We ran optB88-vdW//rev-vdW-DF2 on atomic Cl adsorbed on Ni/Si-terminated NiSi(111) precovered with 2.6 PF3 per nm² (1.16 nm² cell) (remark: the same calculation in rev-vdW-DF2 missed its lab check on clean surfaces) and found that its adsorption energy (negative if bound) is -3.91 eV and its change in adsorption energy from the clean surface (positive if weaker) is -0.09 eV.